{"formula": "PtAgRh3", "sg": "R3m, rhombohedral", "xc": "DFT (LDA)", "formation enthalpy [eV/atom]": 0.1}
{"formula": "In4BAlAs5P", "sg": "Cm", "xc": "PET-OMat-S (machine-learned potential)", "formation enthalpy [eV/atom]": -0.1}
{"formula": "Ti4CP2", "sg": "P-62m", "xc": "SevenNet-l3i5 (machine-learned potential)", "formation enthalpy [eV/atom]": -1.2}
{"formula": "Rb2SrSnBr6", "sg": "P2_1/c, monoclinic", "xc": "DFT-PBE", "formation enthalpy [eV/atom]": -1.7}
{"formula": "CsRb3H2Br2", "sg": "I4/mmm, tetragonal", "xc": "DFT (LDA)", "formation enthalpy [eV/atom]": -1.1}
{"formula": "β-LaSc3B4O12", "sg": "R32, rhombohedral", "xc": "DFT (LDA)", "remark": "doubtful: it includes the strain energy of another functional's geometry", "formation enthalpy [eV/atom]": -3.3}
{"formula": "Ga4P3As", "sg": "Cm", "xc": "PW91", "remark": "doubtful: it includes the strain energy of another functional's geometry", "formation enthalpy [eV/atom]": -0.4}
{"formula": "Sc2GaAlO6", "sg": "R3, rhombohedral", "xc": "DFT-PBE", "formation enthalpy [eV/atom]": -2.9}
{"formula": "CsRbSr2I6", "sg": "P4/mmm, tetragonal", "xc": "DFT-PBEsol", "formation enthalpy [eV/atom]": -1.8}
{"formula": "HfGeSi2O8", "sg": "P2/m, monoclinic", "xc": "WC", "remark": "doubtful: it includes the strain energy of another functional's geometry", "formation enthalpy [eV/atom]": -2.6}
{"formula": "GaTa", "sg": "Cmmm", "xc": "DFT-PBEsol", "formation enthalpy [eV/atom]": -0.2}
{"formula": "InGa2As2Sb", "sg": "P3m1, trigonal", "xc": "PET-MAD-S 1.6 (machine-learned potential)", "formation enthalpy [eV/atom]": -0.3}
{"formula": "WMo", "sg": "Cmmm", "xc": "DFT-r2SCAN", "formation enthalpy [eV/atom]": 0.0}
{"formula": "NbMoRh6", "sg": "P-6m2", "xc": "r2SCAN+rVV10", "remark": "doubtful: it includes the strain energy of another functional's geometry", "formation enthalpy [eV/atom]": -0.4}
{"formula": "TiGe3O8", "sg": "C2/m, monoclinic", "xc": "DFT-PBEsol", "remark": "doubtful: it includes the strain energy of another functional's geometry", "formation enthalpy [eV/atom]": -2.1}
{"formula": "MgB2SnO6", "sg": "R-3, rhombohedral", "xc": "MACE-MPA-0 (machine-learned potential)", "formation enthalpy [eV/atom]": -2.5}
{"formula": "SrCu3Ru4O12", "sg": "Im-3, cubic", "xc": "DFT-PBE", "formation enthalpy [eV/atom]": -1.1}
{"formula": "BaCuAlH6", "sg": "F-43m", "xc": "PET-OMat-S (machine-learned potential)", "formation enthalpy [eV/atom]": -0.1}
{"formula": "ZrGeTe4", "sg": "Cmc2_1, orthorhombic", "xc": "DFT-r2SCAN", "remark": "doubtful: it includes the strain energy of another functional's geometry", "formation enthalpy [eV/atom]": -0.6}
{"formula": "Cu3Mg2CdP4", "sg": "P-42m, tetragonal", "xc": "TPSS", "remark": "doubtful: it includes the strain energy of another functional's geometry", "formation enthalpy [eV/atom]": 0.0}
{"formula": "TiFeCoCu", "sg": "P4mm, tetragonal", "xc": "WC", "remark": "doubtful: it includes the strain energy of another functional's geometry", "formation enthalpy [eV/atom]": -0.1}
{"formula": "InGaN2", "sg": "Cm, monoclinic", "xc": "DFT-PBE", "remark": "doubtful: it includes the strain energy of another functional's geometry", "formation enthalpy [eV/atom]": -0.1}
{"formula": "MgBeO2", "sg": "P3m1, trigonal", "xc": "SevenNet-0 (machine-learned potential)", "formation enthalpy [eV/atom]": -2.5}
{"formula": "Na2Sr6BiSbO12", "sg": "R-3, rhombohedral", "xc": "DFT-PBE", "formation enthalpy [eV/atom]": -2.2}